Q: What does PBEsol on HSE06 geometries give for B on C's site next to Cl on C's site in 4H-SiC [P63mc] (4H polytype, charge -1, spin 1/2, on the hexagonal site of C and the quasi-cubic site of C, about C1 symmetry, nucleus: Si with 3 C at 1.83 to 1.84 Å, 1 Cl at 2.45 Å and 3 Si at 2.64 to 2.65 Å, with the most spin) (remark: the isotropic part lacks core polarization)?
A: The isotropic hyperfine interaction with the ²⁹Si nucleus is -124 MHz and the silicon-29 dipolar hyperfine coupling constant (A∥ − A_iso)/2 is -37.7 MHz.

Q: What does HSE06 give for Ag on Si's site next to interstitial H in diamond cubic Si [Fd-3m] (charge 0, spin 1, about C3v symmetry, nucleus: Si with 4 Si at 2.34 to 2.36 Å, 5.81 Å from the atom with the most spin, mean of 3 alike) (remark: not fully relaxed; the isotropic part lacks core polarization)?
A: The isotropic hyperfine interaction with the ²⁹Si nucleus is -3.71 MHz and the silicon-29 dipolar hyperfine coupling constant (A∥ − A_iso)/2 is -0.69 MHz.